Relaxed structures from a DFT study of these cases:
- a Si dangling bond (backed by three N) with added SH near the interface of Si3N4 on the polar faces of GaN
- a Si dangling bond (backed by three N) near the interface of Si3N4 on the polar faces of GaN

They can include metastable forms and reference structures, such as a clean host or a free molecule. Learned potentials proposed many of the starting structures, and made any amorphous part.

A periodic cell (Ga75H21N146SSi50, charge +1, net moment 1 μB), relaxed in r2SCAN:
293
Lattice="11.4786 0 0 -0.4415 11.4701 0 -0.2932 -0.2245 23.9293" pbc="T T T"
H 7.258 10.269 0.015
N 10.16 1.239 0.437
N 0.03 6.63 0.535
N 9.182 4.406 0.679
N 1.686 0.437 0.829
N 6.99 1.967 0.785
N 3.834 2.714 0.828
N 0.765 3.573 0.826
N 6.133 4.974 0.771
N 3.051 5.784 0.847
N 2.17 8.864 0.831
N 10.535 9.639 0.772
N 4.302 11.09 0.771
N 8.291 7.364 0.923
N 5.261 8.13 1.007
N 7.422 10.407 1.002
Ga 8.736 2.497 1.249
Ga 10.118 7.849 1.339
Ga 9.232 10.98 1.311
Ga 6.531 0.271 1.437
Ga 0.395 1.674 1.354
Ga 5.692 3.156 1.42
Ga 10.941 4.873 1.416
Ga 4.82 6.294 1.435
Ga 1.718 7.085 1.4
Ga 0.828 10.194 1.38
Ga 3.372 0.89 1.452
Ga 2.558 4.013 1.486
Ga 7.858 5.565 1.461
Ga 3.9 9.374 1.536
Ga 7.021 8.636 1.6
N 0.358 1.747 3.327
N 8.794 2.507 3.262
N 10.965 4.835 3.331
N 1.702 7.081 3.337
N 10.107 7.848 3.3
N 9.219 10.943 3.29
N 6.531 0.199 3.391
N 3.471 0.955 3.398
N 5.65 3.261 3.367
N 2.571 4.023 3.391
N 7.87 5.555 3.377
N 4.793 6.311 3.37
N 3.896 9.378 3.442
N 0.811 10.124 3.351
N 7.009 8.618 3.492
Ga 1.679 0.453 3.99
Ga 10.091 1.241 3.99
Ga 7.014 1.995 3.962
Ga 3.902 2.735 4.033
Ga 0.794 3.512 4
Ga 9.206 4.268 3.983
Ga 6.101 5.028 4.023
Ga 3.022 5.809 4.023
Ga -0.061 6.601 4.016
Ga 8.357 7.336 4.029
Ga 2.114 8.873 4.036
Ga 10.526 9.652 3.975
Ga 7.458 10.44 4.018
Ga 5.226 8.092 4.062
Ga 4.345 11.172 4.069
N 10.093 1.228 5.948
N 7.005 1.992 5.926
N 0.811 3.515 5.945
N 9.214 4.278 5.927
N 10.527 9.651 5.93
N 1.686 0.46 5.955
N 3.897 2.749 5.972
N 6.111 5.038 5.955
N 3.019 5.808 5.957
N -0.064 6.586 5.953
N 8.346 7.345 5.961
N 5.224 8.095 5.988
N 2.123 8.875 5.971
N 7.453 10.422 5.962
N 4.342 11.167 6.003
Ga 6.559 0.215 6.607
Ga 3.442 0.97 6.627
Ga 0.378 1.734 6.625
Ga 8.763 2.495 6.586
Ga 5.672 3.247 6.594
Ga 2.573 4.023 6.612
Ga 10.978 4.791 6.591
Ga 7.884 5.555 6.566
Ga 4.787 6.304 6.611
Ga 1.707 7.09 6.606
Ga 10.104 7.883 6.605
Ga 7.004 8.629 6.577
Ga 3.893 9.375 6.614
Ga 0.804 10.156 6.626
Ga 9.216 10.916 6.612
N 8.759 2.5 8.533
N 5.666 3.241 8.538
N 10.993 4.793 8.536
N 7.879 5.567 8.497
N 4.788 6.292 8.547
N 1.717 7.091 8.537
N 10.111 7.908 8.547
N 6.996 8.63 8.515
N 3.891 9.36 8.547
N 6.547 0.199 8.561
N 3.444 0.972 8.575
N 0.389 1.732 8.592
N 2.576 4.022 8.559
N 0.817 10.153 8.59
N 9.216 10.913 8.566
Ga 9.205 4.303 9.127
Ga -0.055 6.603 9.141
Ga 8.334 7.357 9.119
Ga 5.234 8.087 9.142
Ga 10.086 1.231 9.195
Ga 6.994 1.984 9.188
Ga 3.898 2.754 9.22
Ga 0.832 3.517 9.244
Ga 6.129 5.02 9.159
Ga 3.013 5.803 9.203
Ga 2.134 8.864 9.225
Ga 7.445 10.4 9.186
Ga 4.316 11.145 9.175
Ga 1.706 0.447 9.287
Ga 10.546 9.684 9.286
N 9.199 4.343 11.047
N 8.346 7.38 11.031
N 10.065 1.246 11.131
N 6.143 4.988 11.104
N 3.006 5.803 11.143
N -0.058 6.636 11.055
N 5.247 8.05 11.073
N 4.276 11.097 11.107
N 6.994 1.965 11.151
N 3.897 2.76 11.17
N 0.828 3.529 11.236
N 2.147 8.835 11.177
N 7.432 10.396 11.15
N 1.719 0.432 11.267
N 10.556 9.746 11.312
Ga 6.478 0.158 11.703
Ga 8.775 2.567 11.694
Ga 10.961 4.869 11.651
Ga 7.873 5.625 11.711
Ga 4.798 6.254 11.701
Ga 10.094 7.9 11.726
Ga 7 8.59 11.699
Ga 3.934 9.286 11.75
Ga 5.67 3.221 11.773
Ga 1.677 7.052 11.813
Ga 3.493 0.968 11.861
Ga 0.35 1.714 11.853
Ga 2.603 4.054 11.922
Ga 9.128 11.003 11.865
Ga 0.93 10.106 12.007
H 3.784 1.128 13.444
H 0.205 1.522 13.389
N 6.102 -0.011 13.532
N 8.949 2.95 13.545
N 10.795 5.198 13.582
N 8.084 5.774 13.626
N 5.013 6.1 13.595
N 10.002 7.819 13.621
N 6.986 8.279 13.587
N 1.406 7.122 13.734
N 4.062 8.679 13.739
N 2.951 4.271 13.795
N 9.028 -0.008 13.922
N 5.58 3.134 13.857
N 1.57 9.811 13.95
H -0.012 4.534 13.999
H 6.551 3.381 14.083
Si 9.151 4.571 14.077
Si 8.406 7.417 14.137
H 4.267 9.616 14.121
Si 5.499 7.606 14.188
Si 4.558 4.646 14.347
Si -0.215 6.834 14.256
H 0.443 2.659 14.444
Si 2.387 8.332 14.472
H 9.323 10.962 14.473
Si 5.59 1.322 14.553
Si 6.96 11.172 14.599
Si 8.833 1.711 14.703
N 0.55 3.393 15.149
Si 0.894 10.594 15.24
N 7.251 1.368 15.263
Si 2.174 3.897 15.261
N 1.52 0.802 15.494
N 9.203 4.326 15.745
N 10.669 10.64 15.668
N 3.367 2.731 15.845
N 8.476 7.855 15.843
N 4.654 0.449 15.889
N 10.091 1.831 15.907
N 5.699 7.639 15.901
N 6.586 10.167 15.903
N -0.383 6.783 16.007
N 4.714 4.824 16.079
Si 10.611 3.454 16.168
N 2.805 8.031 16.162
Si -0.103 0.801 16.269
Si 3.02 1.167 16.268
H 9.046 5.118 16.354
N 1.956 5.239 16.4
Si 7.046 8.587 16.416
Si 9.809 7.58 16.887
Si 4.378 7.915 16.892
N 1.291 10.025 16.883
Si 5.271 10.853 16.892
H 6.426 2.044 17.032
Si 4.547 3.331 16.965
Si 0.502 5.745 17.142
Si 3.454 5.38 17.195
Si -0.361 10.192 17.287
N 4.252 9.569 17.515
N 11.074 4.203 17.61
Si 2.513 9.161 17.583
N 5.709 2.351 17.698
H 6.803 6.026 17.832
N 2.599 1.341 17.921
N 10.308 8.909 17.933
N -0.137 0.312 17.994
N 6.867 0.113 18.146
N 9.394 6.426 18.076
N 4.063 6.683 18.093
N 7.118 8.779 18.124
N 3.52 3.989 18.2
H 2.043 0.603 18.327
H 8.784 2.127 18.58
N 0.596 6.74 18.578
Si 7.926 5.984 18.784
Si 2.674 2.721 18.925
Si 7.395 10.367 18.856
Si 10.074 3.876 19.047
Si 5.93 1.26 19.114
N 9.645 2.197 19.119
N 8.366 4.423 19.337
N 2.101 8.842 19.319
Si 10.373 0.679 19.408
Si 10.56 6.502 19.359
N 8.993 10.669 19.497
Si 10.117 9.287 19.636
Si 6.524 8.146 19.666
Si 4.261 6.294 19.826
N 4.984 -0.06 19.927
Si 1.593 7.266 19.92
N 1.295 3.023 19.953
N 3.792 2.293 20.133
N 10.931 4.971 20.081
N 4.885 7.984 20.141
N 5.429 4.887 20.159
N 2.55 5.853 20.248
N 7.495 6.873 20.224
N 6.396 2.462 20.34
N 9.904 7.759 20.31
N 6.656 9.765 20.295
Si 7.141 4.003 20.429
N 2.141 0.308 20.497
Si 1.13 4.651 20.595
N -0.025 9.877 20.598
Si 1.719 10.053 20.568
Si 4.898 3.336 20.748
Si 3.774 0.724 20.782
Si 4.799 9.761 20.763
Si 1.133 1.591 21.039
N 10.992 0.936 21.129
H -0.385 10.686 21.119
Si 8.688 7.382 21.457
H 0.174 8.237 21.526
N 0.708 7.367 21.563
N 3.151 9.864 21.649
Si 7.275 10.101 21.897
N 8.366 0.296 22.139
N 7.369 4.258 22.172
N 0.804 4.838 22.329
N 8.241 8.772 22.304
N 4.542 3.569 22.418
N 9.539 6.023 22.359
S 5.177 6.569 22.391
N 5.541 10.144 22.381
H 7.568 0.826 22.51
N 4.07 0.904 22.465
Si 9.81 1.258 22.485
N 1.677 2.294 22.529
N 10.134 3.038 22.516
Si -0.173 6.239 22.627
Si 8.975 4.392 22.831
Si 5.797 4.656 22.95
Si 4.055 10.797 22.943
Si 3.426 2.363 23.033
Si 0.383 3.348 23.028
H 1.944 8.642 23.739
H 10.16 9.399 23.679
H 2.753 5.54 23.753
H 7.918 7.293 23.842
H 5.028 7.971 23.913

A periodic cell (Ga75H21N146SSi50, charge +2), relaxed in r2SCAN:
293
Lattice="11.4786 0 0 -0.4415 11.4701 0 -0.2932 -0.2245 23.9293" pbc="T T T"
H 7.403 10.214 0.002
N 10.206 1.221 0.466
N 0.065 6.62 0.551
N 9.27 4.376 0.713
N 1.727 0.424 0.811
N 7.046 1.942 0.779
N 3.902 2.691 0.828
N 0.839 3.566 0.843
N 6.26 4.906 0.756
N 3.112 5.753 0.819
N 2.212 8.838 0.809
N 10.578 9.625 0.775
N 4.333 11.057 0.762
N 8.349 7.335 0.93
N 5.32 8.059 0.866
N 7.474 10.38 0.994
Ga 8.783 2.475 1.289
Ga 9.279 10.955 1.342
Ga 6.57 0.234 1.412
Ga 0.452 1.663 1.37
Ga 11.017 4.86 1.449
Ga 4.894 6.239 1.372
Ga 1.773 7.062 1.391
Ga 10.167 7.841 1.364
Ga 0.878 10.178 1.375
Ga 3.413 0.862 1.454
Ga 5.744 3.105 1.463
Ga 2.629 3.99 1.496
Ga 7.947 5.543 1.491
Ga 3.961 9.316 1.489
Ga 7.052 8.601 1.562
N 0.396 1.735 3.333
N 8.83 2.493 3.278
N 4.843 6.287 3.316
N 1.743 7.062 3.324
N 10.146 7.838 3.312
N 0.85 10.111 3.343
N 9.257 10.929 3.303
N 6.567 0.18 3.37
N 3.506 0.937 3.394
N 5.691 3.24 3.383
N 2.618 4.006 3.394
N 11.01 4.82 3.352
N 7.916 5.538 3.392
N 3.943 9.345 3.397
N 7.036 8.597 3.456
Ga 1.715 0.437 3.996
Ga 10.13 1.227 4.004
Ga 7.051 1.967 3.977
Ga 3.937 2.713 4.043
Ga 0.839 3.498 4.013
Ga 9.248 4.253 4.003
Ga 6.14 5.015 4.021
Ga 3.069 5.797 4.009
Ga -0.02 6.592 4.026
Ga 8.388 7.329 4.03
Ga 5.262 8.066 4.043
Ga 2.156 8.857 4.018
Ga 10.567 9.64 3.985
Ga 7.486 10.417 4.008
Ga 4.381 11.145 4.049
N 7.027 1.981 5.93
N 9.237 4.271 5.938
N 6.131 5.033 5.949
N 3.044 5.804 5.943
N 10.55 9.647 5.932
N 7.472 10.412 5.949
N 1.707 0.454 5.954
N 10.116 1.223 5.954
N 3.919 2.741 5.974
N 0.835 3.508 5.951
N -0.042 6.582 5.956
N 8.365 7.343 5.956
N 5.243 8.084 5.967
N 2.146 8.87 5.953
N 4.362 11.155 5.984
Ga 6.576 0.203 6.602
Ga 3.464 0.96 6.622
Ga 0.4 1.728 6.632
Ga 8.783 2.488 6.594
Ga 5.692 3.241 6.593
Ga 2.596 4.02 6.611
Ga 11.001 4.788 6.597
Ga 7.902 5.552 6.565
Ga 4.806 6.299 6.607
Ga 1.73 7.088 6.6
Ga 10.122 7.879 6.605
Ga 7.019 8.623 6.572
Ga 3.912 9.366 6.602
Ga 0.827 10.15 6.625
Ga 9.233 10.91 6.612
N 8.763 2.502 8.536
N 5.67 3.244 8.535
N 10.997 4.798 8.539
N 7.882 5.572 8.493
N 4.789 6.296 8.541
N 1.719 7.098 8.531
N 10.112 7.913 8.545
N 6.996 8.634 8.508
N 3.891 9.363 8.536
N 6.55 0.201 8.554
N 3.448 0.976 8.569
N 0.394 1.735 8.596
N 2.58 4.027 8.556
N 0.821 10.159 8.588
N 9.219 10.917 8.564
Ga 9.206 4.308 9.125
Ga -0.054 6.61 9.139
Ga 8.335 7.364 9.114
Ga 5.234 8.093 9.134
Ga 10.089 1.235 9.198
Ga 6.996 1.986 9.185
Ga 3.9 2.76 9.213
Ga 0.833 3.523 9.244
Ga 6.13 5.025 9.151
Ga 3.011 5.81 9.198
Ga 2.134 8.869 9.223
Ga 7.447 10.403 9.18
Ga 4.318 11.147 9.163
Ga 1.711 0.453 9.285
Ga 10.547 9.689 9.282
N 9.184 4.354 11.044
N 8.329 7.395 11.026
N 10.055 1.259 11.135
N 6.982 1.976 11.15
N 6.127 5.003 11.094
N 2.985 5.819 11.138
N -0.077 6.652 11.053
N 5.227 8.066 11.065
N 7.42 10.407 11.143
N 4.261 11.109 11.095
N 3.884 2.777 11.168
N 0.811 3.544 11.236
N 2.126 8.852 11.178
N 1.712 0.451 11.272
N 10.541 9.761 11.31
Ga 10.942 4.886 11.646
Ga 6.466 0.167 11.69
Ga 8.762 2.58 11.694
Ga 7.855 5.64 11.698
Ga 4.78 6.269 11.683
Ga 10.073 7.917 11.725
Ga 6.98 8.604 11.69
Ga 3.913 9.301 11.738
Ga 3.49 0.985 11.84
Ga 5.66 3.24 11.766
Ga 1.654 7.068 11.812
Ga 0.339 1.731 11.854
Ga 2.582 4.071 11.914
Ga 9.112 11.016 11.86
Ga 0.905 10.127 12.006
H 3.838 1.175 13.448
H 0.195 1.542 13.394
N 6.062 -0.017 13.511
N 8.917 2.973 13.549
N 10.754 5.226 13.575
N 8.039 5.793 13.614
N 4.968 6.123 13.577
N 9.952 7.847 13.624
N 6.939 8.299 13.58
N 1.352 7.158 13.733
N 4.005 8.709 13.729
N 5.537 3.161 13.845
N 2.905 4.291 13.795
N 8.986 0.02 13.923
H -0.052 4.566 13.993
N 1.497 9.86 13.967
H 6.505 3.4 14.092
Si 9.109 4.598 14.068
Si 8.355 7.433 14.129
H 4.222 9.647 14.105
Si 5.444 7.632 14.166
Si 4.518 4.67 14.326
Si -0.268 6.86 14.253
H 0.392 2.694 14.429
Si 5.508 1.323 14.501
Si 2.321 8.381 14.458
H 9.277 10.994 14.482
Si 6.913 11.188 14.586
Si 8.771 1.733 14.699
N 0.5 3.421 15.145
N 7.183 1.384 15.24
Si 2.126 3.921 15.258
Si 0.819 10.636 15.265
N 1.459 0.843 15.537
N 9.161 4.371 15.742
N 10.592 10.699 15.698
N 8.412 7.853 15.843
N 4.589 0.464 15.865
N 10.012 1.872 15.936
N 3.312 2.773 15.868
N 5.626 7.662 15.883
N 6.533 10.174 15.883
N -0.452 6.789 16.013
Si 10.557 3.488 16.148
N 4.683 4.857 16.06
N 2.719 8.09 16.146
Si -0.168 0.856 16.294
Si 2.974 1.204 16.285
H 8.99 5.158 16.352
N 1.917 5.253 16.422
Si 6.982 8.593 16.403
Si 4.299 7.978 16.847
Si 4.529 3.366 16.942
Si 9.726 7.575 16.905
N 1.195 10.072 16.917
Si 5.216 10.866 16.853
H 6.374 2.029 16.962
Si 0.462 5.789 17.139
Si 3.432 5.41 17.175
Si -0.462 10.239 17.312
N 4.18 9.612 17.493
N 5.668 2.341 17.639
N 11.052 4.178 17.613
Si 2.439 9.207 17.573
N 2.587 1.398 17.947
H 6.702 5.85 17.938
N 10.21 8.939 17.94
N 11.225 0.387 18.035
N 3.983 6.75 18.044
N 6.836 0.108 18.115
N 9.291 6.409 18.096
N 7.048 8.774 18.114
N 3.58 4.059 18.24
H 2.039 0.667 18.376
H 8.838 2.124 18.554
N 0.488 6.811 18.555
Si 7.344 10.356 18.846
Si 7.843 5.9 18.869
Si 5.862 1.235 19.037
Si 2.713 2.779 18.951
Si 10.122 3.926 19.053
N 2.043 8.882 19.31
N 9.443 2.21 19.384
N 8.442 4.387 19.387
Si 10.477 6.521 19.351
Si 10.324 0.655 19.511
N 8.938 10.665 19.554
Si 6.463 8.14 19.662
Si 10.071 9.294 19.653
Si 4.045 6.466 19.754
N 4.949 -0.06 19.898
Si 1.444 7.354 19.921
N 1.327 3.075 19.976
N 3.88 2.365 20.129
N 10.946 5.011 20.087
N 4.81 8.036 20.143
N 6.41 2.457 20.212
N 2.411 5.962 20.215
N 7.455 6.883 20.231
N 9.861 7.77 20.329
N 6.622 9.764 20.288
N 2.155 0.355 20.488
Si 7.826 3.273 20.499
N 5.099 5.242 20.5
Si 1.132 4.711 20.605
N -0.047 9.909 20.582
Si 1.706 10.093 20.57
Si 5.007 3.46 20.711
Si 3.795 0.778 20.771
Si 4.757 9.758 20.751
Si 1.158 1.627 21.05
H -0.411 10.684 21.146
N 11.011 0.944 21.167
Si 8.641 7.374 21.468
N 0.646 7.43 21.601
H 0.102 8.292 21.603
N 3.115 9.843 21.652
Si 7.242 10.097 21.887
S 5.426 6.098 22.066
N 8.383 0.306 22.175
N 7.616 3.86 22.159
N 0.828 4.875 22.34
N 8.188 8.756 22.321
N 4.754 3.386 22.423
N 9.534 6.006 22.38
N 5.518 10.124 22.367
N 4.069 0.855 22.455
N 1.762 2.327 22.525
N 10.261 3.017 22.546
Si 9.861 1.232 22.561
H 7.632 0.782 22.697
Si -0.175 6.26 22.655
Si 9.116 4.343 22.882
Si 4.036 10.759 22.935
Si 3.511 2.323 23.035
Si 6.048 4.326 22.989
Si 0.483 3.367 23.051
H 2.782 5.498 23.726
H 1.965 8.615 23.715
H 10.197 9.388 23.684
H 7.996 7.243 23.848
H 5.072 7.939 23.778

A periodic cell (Ga75H21N146SSi50), relaxed in r2SCAN:
293
Lattice="11.4786 0 0 -0.4415 11.4701 0 -0.2932 -0.2245 23.9293" pbc="T T T"
H 7.244 10.279 0.018
N 10.16 1.241 0.439
N 0.021 6.631 0.533
N 9.172 4.41 0.674
N 6.118 4.991 0.743
N 1.683 0.437 0.841
N 6.987 1.971 0.795
N 3.83 2.716 0.82
N 0.751 3.569 0.824
N 2.169 8.863 0.833
N 10.534 9.64 0.773
N 4.302 11.09 0.77
N 3.03 5.779 0.865
N 8.287 7.368 0.92
N 5.27 8.137 1.009
N 7.42 10.414 1.004
Ga 8.733 2.501 1.237
Ga 10.113 7.848 1.332
Ga 9.229 10.984 1.305
Ga 6.526 0.275 1.432
Ga 3.377 0.893 1.442
Ga 0.39 1.675 1.351
Ga 5.689 3.176 1.391
Ga 10.931 4.876 1.405
Ga 7.838 5.568 1.44
Ga 4.81 6.304 1.406
Ga 1.708 7.084 1.398
Ga 0.829 10.192 1.378
Ga 2.549 4.009 1.478
Ga 3.907 9.371 1.526
Ga 7.017 8.642 1.597
N 0.355 1.749 3.329
N 8.792 2.51 3.26
N 10.961 4.837 3.328
N 1.696 7.084 3.34
N 10.104 7.85 3.3
N 9.217 10.945 3.29
N 6.528 0.201 3.392
N 3.47 0.957 3.395
N 5.646 3.268 3.354
N 2.566 4.022 3.389
N 7.864 5.558 3.366
N 4.787 6.313 3.363
N 3.894 9.379 3.439
N 0.808 10.124 3.353
N 7.008 8.621 3.494
Ga 7.008 2.001 3.948
Ga 1.678 0.455 3.982
Ga 10.087 1.243 3.986
Ga 3.901 2.738 4.023
Ga 0.79 3.514 3.995
Ga 9.199 4.272 3.973
Ga 6.094 5.033 4.011
Ga 3.021 5.81 4.013
Ga -0.065 6.602 4.013
Ga 8.352 7.336 4.022
Ga 2.113 8.874 4.032
Ga 10.522 9.653 3.971
Ga 7.455 10.442 4.015
Ga 5.222 8.091 4.053
Ga 4.342 11.173 4.064
N 10.091 1.229 5.948
N 7.002 1.995 5.92
N 0.809 3.516 5.944
N 9.211 4.28 5.923
N 6.109 5.04 5.95
N 10.525 9.652 5.929
N 1.685 0.461 5.953
N 3.896 2.751 5.968
N 3.018 5.809 5.953
N -0.066 6.587 5.953
N 8.344 7.346 5.958
N 5.222 8.096 5.985
N 2.122 8.876 5.971
N 7.451 10.424 5.962
N 4.34 11.168 6.002
Ga 6.557 0.218 6.603
Ga 3.441 0.972 6.623
Ga 0.377 1.735 6.621
Ga 8.759 2.497 6.58
Ga 5.67 3.25 6.588
Ga 2.572 4.025 6.608
Ga 10.975 4.792 6.588
Ga 7.88 5.556 6.562
Ga 4.785 6.305 6.607
Ga 1.706 7.09 6.604
Ga 10.101 7.883 6.603
Ga 7.002 8.63 6.574
Ga 3.892 9.376 6.611
Ga 0.803 10.156 6.622
Ga 9.214 10.917 6.611
N 8.758 2.501 8.529
N 5.664 3.243 8.536
N 10.993 4.794 8.535
N 7.878 5.568 8.495
N 4.788 6.293 8.546
N 1.718 7.091 8.537
N 10.11 7.908 8.547
N 6.995 8.631 8.515
N 3.891 9.36 8.546
N 6.546 0.201 8.559
N 3.443 0.973 8.573
N 0.389 1.733 8.589
N 2.577 4.023 8.558
N 0.817 10.152 8.588
N 9.215 10.913 8.566
Ga 9.205 4.305 9.125
Ga -0.054 6.603 9.141
Ga 8.333 7.358 9.119
Ga 5.234 8.088 9.145
Ga 10.085 1.232 9.193
Ga 6.992 1.987 9.187
Ga 3.898 2.755 9.222
Ga 0.833 3.517 9.245
Ga 6.128 5.021 9.162
Ga 3.014 5.803 9.207
Ga 2.135 8.864 9.226
Ga 7.443 10.401 9.188
Ga 4.316 11.145 9.177
Ga 1.705 0.446 9.285
Ga 10.546 9.684 9.288
N 9.202 4.344 11.044
N 8.346 7.38 11.031
N 10.065 1.246 11.129
N 6.995 1.97 11.149
N 6.143 4.989 11.108
N 3.01 5.804 11.147
N -0.054 6.636 11.055
N 5.247 8.05 11.076
N 4.277 11.096 11.108
N 3.898 2.76 11.172
N 0.832 3.53 11.236
N 2.151 8.834 11.178
N 7.431 10.398 11.152
N 1.715 0.428 11.259
N 10.557 9.745 11.313
Ga 6.476 0.164 11.706
Ga 8.777 2.569 11.693
Ga 10.964 4.869 11.654
Ga 7.875 5.625 11.715
Ga 4.801 6.255 11.715
Ga 10.096 7.899 11.728
Ga 7 8.59 11.705
Ga 5.669 3.222 11.782
Ga 1.68 7.053 11.821
Ga 3.936 9.286 11.761
Ga 3.486 0.965 11.867
Ga 0.352 1.713 11.852
Ga 2.608 4.056 11.936
Ga 9.129 11.004 11.87
Ga 0.934 10.103 12.014
H 3.724 1.111 13.438
H 0.209 1.524 13.387
N 6.111 0.015 13.535
N 8.957 2.95 13.541
N 10.803 5.196 13.582
N 8.091 5.772 13.627
N 5.022 6.102 13.607
N 10.007 7.816 13.62
N 6.99 8.275 13.59
N 1.411 7.118 13.739
N 4.069 8.679 13.747
N 2.956 4.285 13.806
N 9.039 -0.009 13.919
N 5.586 3.138 13.866
H -0.005 4.532 14.004
N 1.578 9.801 13.952
H 6.558 3.391 14.084
Si 9.16 4.57 14.079
Si 8.411 7.416 14.143
H 4.266 9.614 14.139
Si 5.503 7.608 14.208
Si -0.21 6.833 14.262
Si 4.561 4.654 14.372
H 0.467 2.666 14.457
Si 2.396 8.321 14.492
H 9.333 10.962 14.473
Si 5.619 1.338 14.581
Si 6.969 11.177 14.6
Si 8.852 1.714 14.703
N 0.564 3.404 15.158
Si 0.906 10.59 15.241
N 7.275 1.373 15.271
Si 2.189 3.913 15.282
N 1.534 0.799 15.483
N 9.21 4.32 15.745
N 10.68 10.641 15.664
N 3.381 2.732 15.837
N 8.483 7.857 15.842
N 4.67 0.457 15.886
N 10.113 1.831 15.897
N 5.706 7.641 15.917
N 6.591 10.168 15.893
N -0.383 6.779 16.007
N 4.714 4.83 16.101
Si 10.623 3.455 16.175
N 2.817 8.014 16.176
Si -0.085 0.801 16.266
Si 3.032 1.17 16.262
H 9.043 5.106 16.36
N 1.97 5.249 16.42
Si 7.054 8.593 16.421
Si 9.811 7.577 16.893
Si 4.391 7.889 16.939
N 1.299 10.016 16.878
Si 5.279 10.851 16.896
Si 4.545 3.333 16.982
H 6.437 2.058 17.059
Si 0.509 5.747 17.149
Si 3.462 5.389 17.256
Si -0.352 10.191 17.286
N 4.253 9.574 17.498
N 11.078 4.206 17.614
Si 2.524 9.154 17.585
N 5.705 2.349 17.712
H 6.813 6.032 17.818
N 2.599 1.329 17.91
N 10.313 8.911 17.931
N -0.123 0.315 17.987
N 6.873 0.116 18.14
N 9.392 6.426 18.081
N 7.145 8.798 18.12
N 3.496 3.966 18.196
N 4.079 6.681 18.159
H 2.058 0.581 18.315
N 0.587 6.751 18.572
H 8.744 2.134 18.678
Si 7.917 5.984 18.787
Si 2.679 2.701 18.928
Si 7.414 10.383 18.854
Si 5.935 1.251 19.13
N 9.66 2.203 19.114
Si 10.07 3.884 19.051
N 8.369 4.425 19.341
N 2.099 8.838 19.317
Si 10.388 0.685 19.403
Si 10.561 6.503 19.365
N 9.015 10.68 19.486
Si 10.122 9.289 19.635
Si 6.525 8.177 19.658
N 4.989 -0.086 19.925
Si 1.609 7.248 19.905
N 1.309 3.01 19.964
Si 4.337 6.294 20.015
N 3.822 2.256 20.106
N 5.477 4.795 20.073
N 10.941 4.972 20.08
N 4.898 8.063 20.099
N 2.532 5.822 20.232
N 7.476 6.883 20.221
N 9.894 7.763 20.309
N 6.694 9.79 20.296
N 6.446 2.409 20.368
Si 7.109 4.01 20.41
N 2.141 0.297 20.493
Si 1.148 4.651 20.594
N -0.022 9.871 20.604
Si 1.724 10.04 20.571
Si 4.931 3.298 20.724
Si 3.779 0.698 20.777
Si 4.812 9.745 20.757
Si 1.139 1.582 21.042
N 10.998 0.933 21.131
H -0.38 10.684 21.118
Si 8.674 7.382 21.453
H 0.175 8.232 21.518
N 0.706 7.36 21.556
N 3.151 9.855 21.654
Si 7.276 10.101 21.902
N 8.376 0.292 22.138
N 7.334 4.316 22.165
N 0.795 4.83 22.331
N 8.229 8.76 22.322
H 7.562 0.846 22.427
N 4.542 3.534 22.39
N 9.533 6.025 22.354
S 4.833 6.514 22.369
N 5.548 10.152 22.382
N 4.054 0.889 22.464
Si 9.807 1.261 22.477
N 1.666 2.284 22.536
N 10.111 3.039 22.512
Si -0.178 6.235 22.615
Si 8.943 4.402 22.82
Si 5.726 4.713 22.905
Si 4.056 10.787 22.936
Si 3.424 2.358 23.019
Si 0.369 3.343 23.022
H 1.945 8.636 23.74
H 10.159 9.398 23.681
H 2.761 5.555 23.769
H 7.919 7.317 23.84
H 5.025 7.917 23.909
